DFT results

Compound	System	Functional	Remark	Harmonic vibrational frequency (intensity-weighted average) [cm-1]	Vibrational wavenumber in the harmonic approximation with hydrogen exchanged for deuterium [cm-1]
α-cristobalite SiO2(101) with 4.9 single silanols per nm²	band of the rock of CH3 bonded to O (6 modes per cell) at the reacting site after the step O-H* + Si(nPr)(OMe)3 → O-Si(OMe)3* + C3H8, 1.6 nm² cell	r2SCAN+rVV10	such values missed their lab check in r2SCAN+rVV10; the product may have lower forms	1204	929